Computed values

| crystal | space group | functional | remark | lowest zone-centre optic mode frequency (negative when imaginary) [cm^-1] |
|---|---|---|---|---|
| Zr6VGa2 | P-62m, #189 | r²SCAN | doubtful: it relaxed to a cell whose proportions differ from the given one's by over 8% | 86.81 |
| CrZn4 | I4/m | MACE-MPA-0 (machine-learned potential) | - | 88.60 |
| BaMnFeP2 | I-4m2, #119 | MACE-MPA-0 (machine-learned potential) | - | 100.3 |
| Sc2SbS | R-3m, #166 | SevenNet-l3i5 (machine-learned potential) | - | 102.9 |
| YFeGe2 | R-3m, #166 | r²SCAN | not the ground state; doubtful | 151.1 |
| WCo5Al4 | P4/mmm, #123 | PET-OMat-S (machine-learned potential) | - | 83.94 |
| Zr2CoNiSb2 | I-42d | MACE-MPA-0 (machine-learned potential) | - | 110.9 |
| Pt2Ag3 | P42/m, #84 | EAM (force field) | - | 73.22 |